* short-circuited metal-insulator-metal stack (metal: Pt(111), insulator: wurtzite Al0.67Sc0.33N(0001)), 8 cation planes thick, ordered alloy with zigzag chains of the rarer cation, fcc Pt strained to fit the film, abrupt single-domain model, polarized from bottom to top, with one added H atom in the top electrode, one per 55 Å², neutral cell, planes counted from the interface that the polarization points away from: r2SCAN+rVV10 (remark: not checked against measurements) Fermi-level density of states of cation layer 1 0.020 per eV per cation, Fermi-level density of states of cation layer 2 0.0025 per eV per cation, Fermi-level density of states of cation layer 3 0.00031 per eV per cation, Fermi-level density of states of cation layer 4 8.6e-05 per eV per cation, Fermi-level density of states of cation layer 5 0.00030 per eV per cation, Fermi-level density of states of cation layer 6 0.00071 per eV per cation
* wurtzite-phase Al0.67Sc0.33N (0001) layer between two grounded Ti-terminated TiN (111) contacts, 8 cation planes thick, ordered alloy with zigzag chains of the rarer cation, rock-salt TiN strained to fit the film, abrupt single-domain model, with Sc in place of all the outermost cations at its top interface, polarized toward the top interface, planes counted from the interface that the polarization points away from: r2SCAN+rVV10 (remark: not checked against measurements; the electrode is strained by up to 5.6%) Fermi-level density of states of cation layer 1 0.059 per eV per cation, Fermi-level density of states of cation layer 2 0.0076 per eV per cation, Fermi-level density of states of cation layer 3 0.00079 per eV per cation, Fermi-level density of states of cation layer 4 0.00015 per eV per cation, Fermi-level density of states of cation layer 5 0.00038 per eV per cation, Fermi-level density of states of cation layer 6 0.0029 per eV per cation
* wurtzite-phase ZnO (0001) layer between two grounded Hf-terminated HfN (111) contacts, 8 cation planes thick, rock-salt HfN strained to fit the film, single domain, planes counted from the interface that the polarization points away from: r2SCAN+rVV10 (remark: not checked against measurements; an interface reacted) Fermi-level density of states of cation layer 1 0.23 per eV per cation, Fermi-level density of states of cation layer 2 0.013 per eV per cation, Fermi-level density of states of cation layer 3 0.0011 per eV per cation, Fermi-level density of states of cation layer 4 9.2e-05 per eV per cation, Fermi-level density of states of cation layer 5 0.00046 per eV per cation, Fermi-level density of states of cation layer 6 0.0065 per eV per cation